Crystal  Case  Functional  Remark  Maximum Xe penetration depth (measured from the highest target atom, negative above it) [Å]  Minimum projectile–Pt distance along the trajectory [Å]  Energy of the most energetic Pt recoil in the target [eV]
bare (111) face of Pt  one impact of a neutral 14.3 eV Xe atom, incident at 45° from the normal, on a line that passes 0.92 Å from Pt at the top and 1.05 Å from Pt at the top, slab at 0 K  r2SCAN molecular dynamics  one trajectory, not a mean  -1.79  1.95  5.94